DFT results

La6Co2N (space group C2/m), (010) face, thickness t = 3.8 Å by PBEsol → density of states within about 0.2 eV of the Fermi level 1.299 states/eV per atom
La3CSb (space group P63/mmc) by rev-vdW-DF2 → density of states within about 0.2 eV of the Fermi level 1.028 states/eV per atom
CoNi5Cu4 (space group P4/mmm) by r2SCAN → density of states within about 0.2 eV of the Fermi level 0.918 states/eV per atom, spin polarisation near the Fermi level -58.75 %, largest spin moment on one atom 2.026 μB
Sc3AgIn2 (space group P4/mmm), (110) face, thickness t = 7.1 Å by PBEsol (remark: doubtful) → density of states within about 0.2 eV of the Fermi level 0.976 states/eV per atom
W2RuPt (space group I4/mmm), (100) face, thickness t = 5.8 Å by r2SCAN → density of states within about 0.2 eV of the Fermi level 0.947 states/eV per atom
RhPt5, film with its surfaces parallel to the (100) planes, ca. 10 Å thick, outermost platinum exchanged for palladium by optB88-vdW → density of states within about 0.2 eV of the Fermi level 1.858 states/eV per atom
VNi2Ga (space group I4/mmm) by LDA → density of states within about 0.2 eV of the Fermi level 0.924 states/eV per atom, mean Fermi velocity 2.029 10⁵ m/s
Mn3Fe3Co (space group R3m), (11-20) face, thickness t = 4.9 Å by r2SCAN (remark: not the ground state) → density of states within about 0.2 eV of the Fermi level 0.687 states/eV per atom, spin polarisation near the Fermi level -47.93 %, largest spin moment on one atom 4.199 μB
La2Rh3Zn (space group P63/mmc), (10-10) face, thickness t = 9.6 Å by PBEsol → density of states within about 0.2 eV of the Fermi level 0.688 states/eV per atom
YPd2Sb (space group P63/mmc), (10-10) face, thickness t = 11.7 Å by HSE06 → density of states within about 0.2 eV of the Fermi level 0.488 states/eV per atom
Mn2FeSn (space group F-43m), (110) surface, 6.3 Å film by HSE06 → density of states within about 0.2 eV of the Fermi level 0.357 states/eV per atom, spin polarisation near the Fermi level -19.24 %, largest spin moment on one atom 4.320 μB
LaFeCN (space group P4/nmm), (100) face, thickness t = 3.6 Å by BLYP (remark: doubtful) → density of states within about 0.2 eV of the Fermi level 0.629 states/eV per atom